First-principles data

Ca3NiAl3Si2 (#189) by r2SCAN => mean Bader basin volume (Ca) 13.3 Å³, mean Bader basin volume (Ni) 24.6 Å³, mean Bader basin volume (Al) 15.4 Å³, mean Bader basin volume (Si) 32.5 Å³